Calculated properties

According to rev-vdW-DF2, In7GaSe4S4 [P3m1] ((0001) in-plane biaxial strain of +1.5%) has a volume per atom of 28.2 Å3/atom.
At the MACE-MPA-0 (machine-learned potential) level, BaZrN2 [R-3m] ((10-10) in-plane biaxial strain of -0.8%) shows a volume per atom of 16.0 Å3/atom.
At the PET-OMat-S (machine-learned potential) level, Cr3Pt13 [Amm2] (remark: not the ground state) shows a lowest ω_opt(Γ) (< 0 if imaginary) of 72.95 cm-1.
According to GGA-PBEsol, CaScAl6 [P4/mmm] (under biaxial strain of +3% in the (001) plane, other dimensions fixed) has an electronic density of states near the Fermi level (within about 0.2 eV) of 0.376 states/eV per atom, an energy relative to the unstrained structure of 17.82 meV/atom and an average in-plane stress (σxx + σyy)/2 (tensile > 0) of 4.942 GPa.